Simulation summary

HfO2 in Pca21, W on Hf's site, charge 0, spin 1, about C1 symmetry, nucleus: Hf with 7 O at 2.03 to 2.25 Å, 3.48 Å from the atom with the most spin
functional: HSE
remark: hardly checked against measurements for such a metal; the electron may be partly the host's own; the isotropic part lacks core polarization
hafnium-177 hyperfine interaction tensor eigenvalue closest to zero: 6.36 MHz
principal component of A(¹⁷⁷Hf) with the second-largest magnitude: 6.76 MHz
largest-magnitude principal value of the ¹⁷⁷Hf hyperfine tensor: 7.52 MHz